Computed values

AgHg2InSe2S2 (space group Cm) by r2SCAN+SOC → atomic volume 26.8 Å³/atom
TiMnRhSi (space group F-43m) by DFT (LDA) (remark: doubtful: the gap is so narrow that the bands may be inverted) → electron band mass 0.52 mₑ
LaRhNiZn (space group R3m) by TM → formation energy -0.39 eV per atom
ordered Ba0.5Sr0.5O (space group P4/mmm) by DFT (r2SCAN) → a-axis length 3.800 Å, c 5.369 Å, mass density 5.504 g/cm^3, mean nearest-neighbour distance 2.684 Å, mean bond length at the Ba site for 6-fold coordination 2.686 Å
PdAl (space group R-3m) by DFT-PBEsol → atomic volume 14.1 Å³/atom
Nb2WAlC2 (space group P63mc) by hybrid DFT (HSE06) → calculated energy band gap 0.00 eV
Sc3GaO6 (space group P-3m1), lattice fixed to that of Sc3InO6 by G0W0+BSE → n_BSE(589 nm) 2.090
LiZrPtIn (space group F-43m), +2% equibiaxial strain in (001) by AM05 → calculated smallest direct gap 1.468 eV
SnNI (space group P4/nmm), lattice fixed to that of CeNI by rVV10 → wavenumber of the lowest-lying optical phonon at the Brillouin zone centre (negative if imaginary) -53.64 cm^-1
CsNO3 (space group Pmmn), -1% equibiaxial strain in (100) by DFT (r2SCAN) → wavenumber of the lowest-lying optical phonon at the Brillouin zone centre (negative if imaginary) 43.50 cm^-1, average electronic part of the relative permittivity 2.424, long-wavelength index of refraction (isotropic average) 1.557; vs lab value: unstrained CsNO3 (hexagonal, P31): refractive index 1.55
Ag2HgGeTe4 (space group I-42m) by optPBE-vdW → formation energy -0.06 eV per atom
CaCP2 (space group R-3m) by DFT (r2SCAN) → atomic volume 27.0 Å³/atom